Computed values

| formula | symmetry | system | theory | remark | result |
|---|---|---|---|---|---|
| Si₀.₅Ge₀.₅(100)(2×1) surface with one hydrogen atom bonded to each end of every dimer | - | surface Si atom (bonded to Si and 2 Ge, and to O of the adsorbate; level with the adsorbate-free surface's top heavy atom) beside reacted benzaldehyde (turned into C7H7O (with H from the slab, on Si)), at a coverage of 0.82/nm² | HSE06 ΔSCF on r2SCAN+rVV10 geometries | its lab check passed, but had no case like this; one random arrangement of the alloy; other products may be lower | core-level Si 2p3/2 binding energy (from the vacuum level of the adsorbate-free surface, calibrated to one measured line) 104.85 eV; core-level Si 2p3/2 binding-energy shift (relative to the substrate's own line) 0.85 eV |
| H transfer from adsorbed H₂O to adsorbed acac, giving Hacac* + OH*, on Rh(211) | - | Hacac: acetylacetone (enol), acac: acetylacetonate | RPBE//rev-vdW-DF2 | - | activation barrier from the separately adsorbed reactants 0.22 eV |
| hexagonal Re (rhenium) | P6₃/mmc | γ-line for a rigid shift of 1/3[1̄21̄0] on the (101̄0) plane, normal strain of +3% across the plane (positive = tensile), σ_⊥ held at the resulting value and its work included | LDA on r2SCAN geometries | not checked against measurements | unstable stacking fault energy (relaxed only along the normal) 729 mJ/m² |
| tetragonal P42/nmc Hf₀.₅Zr₀.₅O₂ with Y and Ta substituting 6.25% and 6.25% of the cations, respectively | - | film constrained in plane to the (001) net of the polar phase, biaxially strained by 0%, own lowest-energy orientation, alloy modeled by one Hf₁₄Zr₁₄Y₂Ta₂O₆₄ SQS | r2SCAN+rVV10 | - | density 8.224 g/cm³; effective polar phonon frequency 170 cm-1 |
| the gas-phase reaction CH2C(NH2)NH2 → CH2CNH2 + NH2 | - | - | a collision-limit estimate on ωB97M(2)//PBE0-D3(BJ) with Lindemann falloff | not checked against measurements | log10 of an upper bound on the rate constant in s⁻¹ (300 °C, in 100 Pa of N2) -19.7 |
| the gas-phase dissociative ionization e⁻ + InCl(NH2)2 → InCl(NH2) + NH2⁺ + 2 e⁻ | - | - | r2SCAN-D4//ωB97X-D3(BJ) | not checked against measurements | thermochemical threshold energy at 0 K 13.81 eV |
| amorphous SiO2 with 4.1 OH per nm² | - | reaction [C4H9O3P]H* + HfCp(NMe2)3 → [C4H9O3P]Hf(C5H5)(NMe2)2* + HNMe2 (HfCp(NMe2)3 = (cyclopentadienyl)tris(dimethylamido)hafnium) at a full inhibitor layer of butylphosphonic acid (bound by BuPO3H2 + OH* → PC4H10O3* + H2O; 3.4 per nm²), 1.45 nm² cell | rev-vdW-DF2//r2SCAN+rVV10 | not checked against measurements; one patch of a glass that a learned potential made; the slab has a lower form | reaction energy (from the separated reactants to the adsorbed products) -1.64 eV; reaction energy (from the separated reactants to the separated products) -1.29 eV |
| F_O in a-InGaZnO₄ | - | at an O site originally bonded to Ga at 1.88 Å, Zn at 2.06 Å, Ga at 2.15 Å, In at 2.18 Å, Fermi level at the conduction band minimum, against ½F2 and ½O2 | DFT (r2SCAN) | a learned potential made the glass; not checked against measurements; one site in one model; may include the glass's own relaxation; in a larger cell the conduction band may take its electrons | formation energy (charge -1) 0.79 eV |
| clean Ir(111) surface | - | Ru atom (bonded to 4 O, and to Ir of the surface) of intact adsorbed RuO4, at a coverage of 0.98/nm² | r2SCAN ΔSCF on r2SCAN+rVV10 geometries | its lab check passed, but had no case like this; its calibration, in a metal, may not carry over; at best metastable, as a reacted form is lower; less sure for a transition metal in a compound | core-level Ru 3d5/2 binding energy (from the Fermi level, calibrated to one measured line) 282.32 eV |
| H-capped silicon (100)-(2×1) surface, one H on each atom of the dimers | - | reaction Si-H* + SiH3(NSi2H6) → Si-NSi2H6* + SiH4, lateral cell area: 1.18 nm² | rev-vdW-DF2//r2SCAN+rVV10 | r2SCAN+rVV10 missed its lab check on barriers; the saddle covers only part of the step | activation barrier (from the adsorbed state) 1.58 eV; transition-state energy (relative to the separated reactants) 1.14 eV |
| YF3(010) | - | ligand transfer F* + Hhfac → hfac* + HF, which hands hfac to a top Y atom (originally bonded to 8 F), 1.66 nm² cell | transition-state theory on r2SCAN+rVV10 | this method missed its lab check on barriers; the products lie above the transition state | log10 of the rate of crossing the barrier in s⁻¹ (from the gas at 1 Torr, per free site, 350 °C) 4.1; log10 of the rate constant of crossing the barrier in s⁻¹ (from the adsorbed state, 150 °C) 5.5; log10 of the rate constant of crossing the barrier in s⁻¹ (from the adsorbed state, 250 °C) 7.0; log10 of the rate constant of crossing the barrier in s⁻¹ (from the adsorbed state, 350 °C) 8.0 |
| neutral In atom interacting with a neutral Ta atom in vacuum | - | lowest-energy electronic state found | scalar-relativistic r2SCAN | - | highest occupied orbital energy (1.5 Å apart) -4.14 eV; highest occupied orbital energy (1.6 Å apart) -4.08 eV; highest occupied orbital energy (1.8 Å apart) -4.27 eV; highest occupied orbital energy (2 Å apart) -3.75 eV; highest occupied orbital energy (2.2 Å apart) -3.55 eV; highest occupied orbital energy (2.4 Å apart) -3.46 eV |